DFT results

When gaseous SnH2(py) (name: dihydrido(pyridine)tin) is calculated with ωB97M-V//ωB97X-D3(BJ), the weight of Sn-centered 5p orbitals in the vertical-ionization hole orbital is 57 %, the weight of Sn-centered 5s orbitals in the vertical-ionization hole orbital is 23 %, the weight of H-centered 1s orbitals in the vertical-ionization hole orbital is 17 % and the r_rms (ionized orbital, vertical ionization) is 1.8 Å.
We ran ωB97M-V//ωB97X-D3(BJ) on gaseous SnH2(vinyl) (name: dihydrido(vinyl)tin) and found that its weight of Sn-centered 5p orbitals in the vertical-ionization hole orbital is 66 %, its weight of Sn-centered 5s orbitals in the vertical-ionization hole orbital is 12 %, its weight of C-centered 2p orbitals in the vertical-ionization hole orbital is 11 %, its weight of H-centered 1s orbitals in the vertical-ionization hole orbital is 8 % and its r_rms (ionized orbital, vertical ionization) is 1.9 Å.